First-principles data

Calculations on hexagonal ZnO (P63mc) in which Nb substitutes for 2.08% of the Zn (dopant concentration 8.8×10²⁰ cm⁻³) (periodic array of neutral dopants, at the undoped r2SCAN lattice, site symmetry m, no spin-orbit coupling) with r²SCAN (remark: not checked against measurements; another form is close in energy, and other methods may prefer it) yield a mean energy of the third-lowest minority-spin Nb d level in the conduction band (above the valence band edge) of 4.34 eV, a bottom of the third-lowest minority-spin Nb d level in the conduction band (above the valence band edge) of 3.80 eV, a top of the third-lowest minority-spin Nb d level in the conduction band (above the valence band edge) of 4.96 eV, a filling of the third-lowest minority-spin Nb d level in the conduction band of 0.0 % and a share on Nb of the third-lowest minority-spin Nb d level in the conduction band of 48 %.